Computed values

## WTi3Mo2C6 (C2/m), (100) surface, 9.2 Å film
vdW-DF2 results
remark: doubtful: it includes the strain energy of another functional's geometry
surface energy per unit area: 2.49 J m-2

## Ti₂Mo₅ (R3̄m)
vdW-DF3-opt2 results
electronic DOS in a window of about ±0.4 eV centered on the Fermi energy: 0.792 states/eV per atom

## ordered Cd₀.₅Zn₀.₅S₀.₅Se₀.₅ (P4̄m2), Te substitutional on S (TeS), 1 in 8
PET-OMAD-S (machine-learned potential) results
ΔE_sub: 0.88 eV

## Sr₂AgCu₃Sb₄ (P4̄m2)
DFT (PBEsol) results
electronic DOS in a window of about ±0.4 eV centered on the Fermi energy: 0.297 states/eV per atom

## Ni₂Ge (dinickel germanide) (P6̄2m), neutral Ni vacancy (VNi) (12-fold site), 27-atom cell
DFT-LDA results
electronic DOS in a window of about ±0.4 eV centered on the Fermi energy: 0.474 states/eV per atom

## TiMnCo₂ (P4/mmm)
DFT (PBEsol) results
remark: doubtful: the cell and its end members may not have kept one structure
ΔE_mix vs. Pm3̄m TiCo and Pm3̄m MnCo: -78.50 meV/atom

## Ni₅Cu₄(001) surface (I4/mmm), 3.5 Å film
HSE12s results
electronic DOS in a window of about ±0.2 eV centered on the Fermi energy: 0.309 states/eV per atom
spin polarization P close to the Fermi level: -5.77 %
highest spin moment of any atom: 1.091 μB

## K4BeP2 (R-3m), (11-20) surface, 11.0 Å film
HSEsol results
calculated band gap E_g: 1.18 eV

## K4AgCl5 (I4), (100) surface, 14.3 Å film
sX-LDA results
calculated band gap E_g: 4.41 eV

## Sr₂In₃ (C2/m)
r2SCAN meta-GGA results
cell length a: 11.10 angstrom
lattice parameter b: 11.16 angstrom
lattice constant c: 5.251 angstrom

## CsAlCl4 (Pnma), (100) surface, 11.6 Å film
HSE06 hybrid DFT results
calculated smallest direct gap: 6.718 eV

## YGeS (I4/mmm), In substitutional on Ge (InGe), 1 in 10
HSE06 hybrid DFT results
electronic DOS in a window of about ±0.4 eV centered on the Fermi energy: 0.280 states/eV per atom

## monoclinic wolframite-type copper tungstate(010) surface (P2/c), 5.5 Å film
HSE06 hybrid DFT results
remark: not the ground state
highest spin moment of any atom: 0.786 μB

## Ba₄Pd₈As₄BiSb₃ (Amm2)
MS-PBEl results
remark: doubtful: it includes the strain energy of another functional's geometry
formation energy per atom: -0.82 eV per atom

## KBaHgBi (F4̄3m)
r2SCAN+D3(BJ) results
hole conductivity effective mass (directional harmonic mean): 0.404 m₀

## Fe3Pt (R-3m), (0001) surface, 3.4 Å film
HSE06 hybrid DFT results
remark: doubtful: it includes the strain energy of another functional's geometry
surface energy per unit area: 1.86 J m-2